| Crystal | Case | Functional | Remark | Result |
|---|---|---|---|---|
| gas-phase dissociative ionization e⁻ + Al(vinyl)2 → Al(vinyl) + C2H3⁺ + 2 e⁻ | - | PBE0-D3(BJ)//ωB97X-D3(BJ) | not checked against measurements | thermodynamic energy threshold E_thr at 0 K 11.02 eV |
| CH3CHCHC/Ru(10-15) | - | rev-vdW-DF2 | - | net charge of the adsorbed species by Bader analysis -0.65 e; ΔΦ upon adsorption (1 adsorbate per 1.35 nm²) -0.30 eV; maximum harmonic vibrational wavenumber of the adsorbate 3019 cm-1 |
| Pu2C3-type lanthanum sesquicarbide | r2SCAN-relaxed structure | HSE06 + Boltzmann transport with a constant mean free path | the same calculation in r2SCAN missed its lab check | ordinary RH (295 K, B → 0) 3.57 ×10⁻¹⁰ m³/C |
| amorphous indium gallium zinc oxide with an atomic ratio of In:Ga:Zn = 3:1:2 | In atom (with a share of the trapped electrons; neighbours O at 2.11, 2.19, 2.27 and 2.34 Å; nearest metal Zn at 2.88 Å; 1.99 Å from the defect) at an O vacancy (charge 0; the missing O was bonded to 2 In and 2 Zn; nearest metals Zn at 1.7 Å, In at 2.0 Å, Zn at 2.3 Å, In at 2.5 Å and In at 3.2 Å) | HSE06 on r2SCAN geometries | such values missed their lab check, which had only other elements; a learned potential made the glass; it may ionize in a larger cell | nuclear quadrupole interaction constant C_Q(¹¹⁵In) -241 MHz; η (EFG) 0.32 |
| a-InGaZnO4 cooled at a rate of 3 × 10¹² K/s | In atom (bonded to 6 O; 2.82 Å from the defect) at interstitial H (charge -1; as a hydroxyl; nearest metals Zn at 2.3 Å, Ga at 2.3 Å, In at 2.5 Å, Ga at 2.8 Å and In at 2.8 Å) | r²SCAN | such values missed their lab check, which had only other elements; a learned potential made the glass; it may ionize in a larger cell; metals trap two of the electrons, and in HSE06 such forms are almost never as stable as charge +1 | nuclear quadrupole interaction constant C_Q(¹¹⁵In) 203 MHz; η (EFG) 0.41 |
| Ta-doped Σ7 (321)[-111] symmetric tilt grain boundary of bcc Mo | dopant on Mo site, 5.38 dopant atoms/nm² | r²SCAN | the solute changed the boundary's structure | closest Ta-Ta approach 2.73 Å; nearest-neighbor Ta-Mo distance (shortest) 2.74 Å; Bader charge on the tantalum solute 0.51 e; grain boundary expansion relative to the clean boundary, measured along the boundary normal 0.01 Å |
| pair of neutral Fe and Pt atoms in vacuum | lowest electronic state found, classical scattering, repulsive part of the potential, vs. center-of-mass energy | scalar-relativistic LDA | not checked against measurements | diffusion cross section at 100 eV 4.07 Å²; diffusion cross section at 300 eV 2.69 Å²; diffusion cross section at 1000 eV 1.57 Å²; diffusion cross section at 3000 eV 0.882 Å² |
| N on O's site in amorphous In-Ga-Zn oxide (In:Ga:Zn = 2:1:2) | at an O site originally bonded to Zn at 2.03 Å, Zn at 2.08 Å, In at 2.11 Å, In at 2.25 Å | HSE06 | a learned potential made the glass; not checked against measurements, and a related check on crystals missed; a single hole may be bound too weakly; one site in one model | effective Hubbard correlation energy U of the defect -0.10 eV |